When the initial uptake of MoF6 with no inhibitor on bare W(110) versus amorphous Si₃N₄ with 4.3 NH₂ and 4.3 NH per nm² (partial pressure of the precursor: 10 Pa) is calculated with transition-state theory on optB88-vdW//r²SCAN+rVV10 (no better than guessing on published processes) (remark: r2SCAN+rVV10 missed its lab check on sticking probabilities; first steps on ideal surfaces, not a film's selectivity; one patch of a glass that a learned potential made; the limits are for a further step that takes 1 s or no time; the slab has a lower form; this approach missed its lab check on selectivity; uptake on W(110) may be too high), the lower limit of log10 of the uptake-rate ratio W(110)/Si₃N₄ at 550 °C is 1.4 and the upper bound for the uptake rate on W(110) relative to that on Si₃N₄, as log10, at 550 °C is 2.4.